Within r2SCAN, a substitutional Be impurity at the Mg site in MgGeAs2 [I-42d] (1 in 10) is found to have a computed largest gap near E_F of 1.188 eV and a computed E_LUMO − E_HOMO of 1.188 eV.

ScIr2NiB [P4/mmm] was studied in PBEsol, where its DOS within ~0.4 eV of E_F equals 0.312 states/eV per atom.

Zr4N [Cmce] was studied in r2SCAN+rVV10, where its volume equals 19.4 A^3/atom.

a (100)-oriented W2RuNi surface [I4/mmm] (7.6 Å film) was studied in MACE-MPA-0 (machine-learned potential), where its specific surface energy equals 3.11 J/m2.

Within r2SCAN+SOC, a (100)-oriented USi2 surface [I41/amd] (3.8 Å film) is found to have a DOS within ~0.2 eV of E_F of 2.683 states/eV per atom.

Within LDA, a substitutional Sb impurity at the Al site (site 1 of 2) in D022 NbAl3 (1 in 27) is found to have a DOS within ~0.4 eV of E_F of 0.263 states/eV per atom.

Within PBEsol+U, Mg6NiO8 [Fm-3m] is found to have a computed largest gap near E_F of 1.841 eV and a computed E_LUMO − E_HOMO of 1.841 eV.

N substituting for O (site 2 of 5) in SiO2 [Cmc21] (1 in 16) was studied in PBEsol+SOC, where its cell spin magnetic moment equals 1 Bohr magnetons, its largest atomic spin magnetic moment equals 0.538 Bohr magnetons and its maximum absolute m_orb over all atomic sites equals 0.005 Bohr magnetons.

Hf substituting for Ta in Ta3Zn2N [P4132] (1 in 12) was studied in OFR2 (remark: doubtful: it includes the strain energy of another functional's geometry), where its energy of substitution equals -0.31 eV.

KO3Br [R3m] was studied in PBEsol, where its computed energy gap equals 3.50 eV.

SrCaScCuO6 [F-43m] was studied in MS-PBEl (remark: doubtful: the cell and its end members may not have kept one structure), where its energy relative to the composition-weighted average of Sr2ScCuO6 and Ca2ScCuO6 in their Fm-3m forms equals 3.245 meV/atom.

Within r2SCAN, Ti2PtCuAl2 [P-6m2] is found to have a lattice parameter a of 4.347 Å and a unit cell dimension c of 5.476 Å.

Within HISS, the (110) surface of Cr3CN [Cmcm] (5.3 Å film) is found to have a DOS within ~0.2 eV of E_F of 0.213 states/eV per atom.

Cd2ZnHg5S6Se2 [P1] was studied in PBEsol, where its volume equals 25.3 A^3/atom.

The (110) surface of Ti2Mo2Ru [I4/mmm] (4.4 Å film) was studied in WC, where its E_vac − E_F equals 4.08 eV.

A substitutional Nb impurity at the Zr site in ZrTiSe4 [P2/m] (1 in 4) was studied in HSEsol, where its DOS within ~0.4 eV of E_F equals 0.280 states/eV per atom.

A neutral S vacancy in In2S [R-3m] (24-atom cell, In-rich) was studied in LDA (remark: doubtful: it includes the strain energy of another functional's geometry), where its formation energy E_f equals 0.82 eV.

Within vdW-DF-C09, a (110)-oriented YTi2Co3 surface [P4/mmm] (10.5 Å film) (remark: doubtful: it includes the strain energy of another functional's geometry) is found to have a specific surface energy of 2.04 J/m2.

Within PBEsol, the (001) surface of Ta5NbMo6 [Immm] (20.3 Å film) is found to have a computed energy gap of 0.00 eV.

A neutral Y-site vacancy (14-fold site) in Y3Sb [P1] (32-atom cell) was studied in PBEsol, where its average outward displacement of the defect's nearest neighbors equals 0.016 Å and its maximum host-atom displacement Δr_max equals 0.261 Å.

Co2AgAl [P-6m2] was studied in EAM (force field), where its lowest zone-centre optic mode frequency (negative when imaginary) equals 79.27 cm^-1.

Within r2SCAN, a (010)-oriented BaSn5Te6 surface [C2/m] (13.6 Å film) is found to have an ionisation energy of 4.93 eV.

Neutral Nb on the Ti site in TiNbCSn [P-3m1] (32-atom cell) was studied in r2SCAN+SOC, where its DOS within ~0.4 eV of E_F equals 0.506 states/eV per atom.

Mo6PtAl [P-4m2] was studied in r2SCAN+D3(BJ)-ATM, where its DOS within ~0.4 eV of E_F equals 0.719 states/eV per atom.